First-principles data

DFT (r2SCAN) run on majindeite (Mg₂Mo₃O₈), Sc(Mo) center, 1 of 6 replaced (remark: doubtful: a label or description may not fit the structure that was computed) finished: average DOS within approximately ±0.4 eV of the Fermi level = 0.157 states/eV per atom
hybrid DFT (HSE06) run on Ca3Cu4Si2 [C2/m] finished: average DOS within approximately ±0.4 eV of the Fermi level = 0.332 states/eV per atom
HISS run on Ti-Cu-Al compound TiCu₂Al [Fm-3m, no. 225], Zn(Al) center, 1 of 8 replaced finished: average DOS within approximately ±0.4 eV of the Fermi level = 0.294 states/eV per atom
HISS run on magnesium gold arsenide (MgAu₅As) [P4/mmm, no. 123], V(As)× center, periodic cell with 28 atoms (remark: doubtful) finished: average DOS within approximately ±0.4 eV of the Fermi level = 0.258 states/eV per atom
hybrid DFT (HSE06) run on hafnium nickel selenide (Hf₆NiSe₂) [P31m, no. 157] finished: average DOS within approximately ±0.4 eV of the Fermi level = 0.454 states/eV per atom
HSEsol run on Hf2TaNb3C6 [P-3m1], neutral Ta-on-Hf antisite, 36-atom cell finished: average DOS within approximately ±0.4 eV of the Fermi level = 0.264 states/eV per atom
DFT (PBEsol) run on LaRhNiGa2 [P4/nmm], neutral Rh-on-Ni antisite, 30-atom cell finished: average DOS within approximately ±0.4 eV of the Fermi level = 0.591 states/eV per atom
DFT (PBEsol) run on Au-Ag-Cu-Sn compound AuAg₄CuSn₄ [Pm, no. 6], Pb(Sn) center (next to 4 Ag, 1 Au, 2 Cu and 3 Sn), 25% Pb-doped finished: average DOS within approximately ±0.4 eV of the Fermi level = 0.351 states/eV per atom